First-principles data

Calculations on zinc-blende ZnS in F$\bar{4}$3m, no. 216 (+2% strain applied along the [001] axis) with HSE06 yield a theoretical VBM–CBM gap of 3.32 eV. Experiment gives unstrained ZnS (β, F-43m) a band gap of 3.6 eV (0 K). With HSE12s, we obtain for AlB2-type ScB2 in P6/mmm (-0.8% biaxial strain in the (0001) plane) a theoretical VBM–CBM gap of 0.00 eV. Experiment gives unstrained ScB2 (P6/mmm) a band gap of 0 eV (a metal, no gap).